First-principles data

NaPb2S3 (Immm), (010) surface; r2SCAN meta-GGA; surface formation energy 0.31 J m-2
Zn2Sn2AsP3(210) (C2, No. 5); r2SCAN meta-GGA; surface formation energy 0.82 J m-2
wollastonite (CaSiO3) (P-1), (10-1) surface; r2SCAN meta-GGA; surface formation energy 0.89 J m-2
BaBi2O6(10-11) (P-31m, No. 162); r2SCAN+rVV10; surface formation energy 0.83 J m-2
MoCoAs(112) (Pnma, No. 62); r2SCAN meta-GGA; surface formation energy 1.49 J m-2
Cs2CoF5(211) (P4/mmm, No. 123); r2SCAN meta-GGA; surface formation energy 0.28 J m-2
V2RuB2 (Cmmm), (111) surface; r2SCAN meta-GGA; surface formation energy 3.14 J m-2
dirubidium tetrathiomolybdate(210) (Pnma, No. 62); r2SCAN+rVV10; surface formation energy 0.26 J m-2
WRu5Si4 (P4/mmm), (110) surface; r2SCAN meta-GGA; surface formation energy 2.12 J m-2
dinickel germanide(10-12) (P6_3/mmc, No. 194), no spin; r2SCAN meta-GGA; surface formation energy 1.57 J m-2
Hg3BeTe4(001) (I-42m, No. 121); r2SCAN+rVV10; surface formation energy 0.30 J m-2
Cs4SiS4(210) (P4_2/nmc, No. 137); r2SCAN meta-GGA; surface formation energy 0.15 J m-2
Gd3Co2Ge4(20-1) (C2/m, No. 12); r2SCAN meta-GGA; surface formation energy 1.19 J m-2
calcium orthoarsenate(11-26) (R-3m, No. 166); r2SCAN+rVV10; surface formation energy 1.00 J m-2
LaPdPtGa2(001) (P4/nmm, No. 129); r2SCAN meta-GGA; surface formation energy 1.24 J m-2
BaLaAuS3 (Cmcm), (132) surface; r2SCAN+rVV10; surface formation energy 0.69 J m-2
zinc rhodate spinel(211); r2SCAN+rVV10 (remark: may be polar); surface formation energy 2.16 J m-2
Sr2Zn3Sn6 (Cmcm), (151) surface; r2SCAN meta-GGA; surface formation energy 0.63 J m-2
Cu2Al6O5(BO3)4 (Cm), (10-1) surface; r2SCAN meta-GGA; surface formation energy 0.94 J m-2
LiCaSb(102) (Pnma, No. 62); r2SCAN meta-GGA; surface formation energy 0.73 J m-2
La4In(001) (I4/m, No. 87); r2SCAN meta-GGA; surface formation energy 0.80 J m-2
Hf2Co17(01-12) (R-3m, No. 166); r2SCAN meta-GGA; surface formation energy 2.46 J m-2
half-Heusler MnCoSb(111) (F-43m, No. 216); r2SCAN meta-GGA; surface formation energy 1.37 J m-2
AgTe5(001) (Cmcm, No. 63); r2SCAN meta-GGA; surface formation energy 0.12 J m-2
Al3BC(0001) (P6_3/mmc, No. 194); r2SCAN meta-GGA (remark: may be polar); surface formation energy 1.81 J m-2
AlTiNbO6(100) (P4_2nm, No. 102); r2SCAN meta-GGA; surface formation energy 1.11 J m-2
orthorhombic dibarium silicate(011) (Pnma, No. 62); r2SCAN meta-GGA; surface formation energy 0.84 J m-2
Sc5Ge3(11-22) (P6_3/mcm, No. 193); r2SCAN meta-GGA; surface formation energy 1.45 J m-2
Y2Ni2Ga7Ge(211) (Amm2, No. 38), no spin; r2SCAN meta-GGA; surface formation energy 0.99 J m-2
V3Ga2N(221) (P4_132, No. 213); r2SCAN meta-GGA; surface formation energy 1.92 J m-2
copper(II) metavanadate(101) (P-1, No. 2); r2SCAN meta-GGA; surface formation energy 0.44 J m-2
Sn5Se6(110) (C2/m, No. 12); r2SCAN meta-GGA; surface formation energy 0.14 J m-2